Computed values

formula; space group; method; result
monoclinic AgMg(SO4)2; No. 12; r²SCAN; enthalpy of formation -1.6 eV per atom
tetragonal InSn3Se4 (indium tin selenide); No. 123; r2SCAN+rVV10; "reflectance at 450 nm 61 %; reflectance at 550 nm 59 %; reflectance at 633 nm 54 %; reflectance at 650 nm 54 %"
tetragonal SrAu2Si2 (strontium gold silicide); No. 139; r²SCAN; "ε_2^inter(3 eV) 6.5; ε_2^inter(5 eV) 6.2"
orthorhombic YZr3 intermetallic; No. 63; r²SCAN; "ε_2^inter(0.5 eV) 56; ε_2^inter(0.75 eV) 53; ε_2^inter(1 eV) 44; ε_2^inter(1.25 eV) 33; ε_2^inter(1.5 eV) 30; ε_2^inter(2 eV) 28"
monoclinic Li2Mn3PuS6 (lithium manganese plutonium sulfide); No. 12; r²SCAN; "E_hull 3 meV atom⁻¹; cohesive energy of the solid 4.22 eV per atom; theoretical density 4.68 g/cm3; formation energy with SOC -1.405 eV per atom"
Nb13In2; P-1; r²SCAN; "Nb 4d projected DOS at the Fermi level (states/eV per Nb atom) 0.91; In 5s projected DOS at the Fermi level (states/eV per In atom) 0.047; In 5p projected DOS at the Fermi level (states/eV per In atom) 0.30"
tetragonal Ca2Pd4GaSb3 (calcium palladium gallium antimonide); No. 115; r²SCAN; enthalpy of formation -0.8 eV per atom
Pt4Ag; Immm; r²SCAN; electronic density of states at the Fermi level N(E_F) 1.19 per eV per atom